transition-state theory on HSE06-D3(BJ)//r²SCAN+rVV10 with a ωB97M-V cluster correction gives the reaction O-AlEt(OH)* + H2O → O-Al(OH)2* + C2H6 (co-reactant's ligand exchange; following O-H* + AlEt3 → O-AlEt2* + C2H6 and then O-AlEt2* + H2O → O-AlEt(OH)* + C2H6; the grafted Al is bonded to one O and one OH of the surface) on α-cristobalite SiO2(101) with 4.9 single silanols per nm² (1.63 nm² cell) (remark: r2SCAN+rVV10 missed its lab check on barriers) a log10 of the rate of crossing the barrier in s⁻¹ (from the gas at 1 Torr, per free site, 200 °C) of -2.7, a log10 of the rate of crossing the barrier in s⁻¹ (from the gas at 1 Torr, per free site, 300 °C) of -1.9, a log10 of the rate of crossing the barrier in s⁻¹ (from the gas at 1 Torr, per free site, 400 °C) of -1.3, a log10 of the rate constant of crossing the barrier in s⁻¹ (from the adsorbed state, 100 °C) of -6.2, a log10 of the rate constant of crossing the barrier in s⁻¹ (from the adsorbed state, 200 °C) of -2.2 and a log10 of the rate constant of crossing the barrier in s⁻¹ (from the adsorbed state, 300 °C) of 0.4.